Computed values

| crystal | symmetry | method | remark | mixing energy relative to LaLuO3 and YLuO3 in the Pnma structure [meV atom⁻¹] |
|---|---|---|---|---|
| LaY3Lu4O12 | #6 | HSE06 hybrid DFT | doubtful: it includes the strain energy of another functional's geometry | 6.499 |